Calculated properties

When Au diffusion via vacancies in molybdenum phosphide (MoP) (P-6m2, no. 187) (P-site substitutional–vacancy pair, vacancy also on the P site) is calculated with optB86b-vdW on r²SCAN geometries (remark: not checked against measurements), the Eb(solute–vacancy), with Eb > 0 for attraction is 0.07 eV.
We ran optB86b-vdW on r²SCAN geometries on W diffusion via vacancies in titanium aluminum carbide (Ti2AlC) (P6_3/mmc, no. 194) (initial configuration W on Al site plus V(Al), ground-state pair has W shifted to the Ti site) (remark: not checked against measurements; the host rearranges differently round the pair and the lone vacancy) and found that its Eb(solute–vacancy), with Eb > 0 for attraction is 0.49 eV.
When Bi diffusion via vacancies in TiAl3 intermetallic (I4/mmm, no. 139) (Al-site substitutional–vacancy pair, vacancy also on the Al site) is calculated with DFT-r2SCAN (remark: not checked against measurements), the Eb(solute–vacancy), with Eb > 0 for attraction is 0.52 eV.
When Na migration by the vacancy mechanism in Ni2Si (Pnma) (on Ni's site, paired with a vacancy of Ni, axes b < a < c) is calculated with RPBE on r²SCAN geometries (remark: not checked against measurements), the Eb(solute–vacancy), with Eb > 0 for attraction is 0.29 eV.
We ran DFT-r2SCAN on Si diffusion via vacancies in IrAl intermetallic (Pm-3m, no. 221) (Ir-site substitutional–vacancy pair, vacancy also on the Ir site) (remark: not checked against measurements; the ideal crystal is unstable in this method) and found that its Eb(solute–vacancy), with Eb > 0 for attraction is 0.14 eV.
We ran PBEsol on r²SCAN geometries on Cd diffusion via vacancies in tantalum nitride (Ta2N) (P-31m, no. 162) (Ta-site substitutional–vacancy pair, vacancy also on the Ta site) (remark: not checked against measurements) and found that its Eb(solute–vacancy), with Eb > 0 for attraction is 0.45 eV.
When Os diffusion via vacancies in hafnium carbide (HfC) (Fm-3m, no. 225) (Hf-site substitutional–vacancy pair, vacancy also on the Hf site) is calculated with RPBE on r²SCAN geometries (remark: not checked against measurements), the Eb(solute–vacancy), with Eb > 0 for attraction is 1.42 eV.
When La diffusion via vacancies in tungsten carbide (W2C) (P-31m, no. 162) (W-site substitutional–vacancy pair, vacancy also on the W site) is calculated with PBEsol on r²SCAN geometries (remark: not checked against measurements), the Eb(solute–vacancy), with Eb > 0 for attraction is 2.38 eV.